Crystal; System; Method; Remark; Shortest Ta-H bond length between adsorbate and surface [angstrom]; Shortest hydrogen bond donated by surface O-H groups, H···N distance [angstrom]; Largest Ta-N bond length change upon adsorption [angstrom]; Largest C-N bond length change upon adsorption [angstrom]
Ta(NtBu)(NMe2)3 adsorbed on α-cristobalite SiO2(101) with 4.9 single silanols per nm²; coverage 0.61 per nm², intact; r2SCAN+rVV10; at best metastable, as a reacted form is lower in r2SCAN+rVV10; 2.63; 1.66; 0.031; 0.019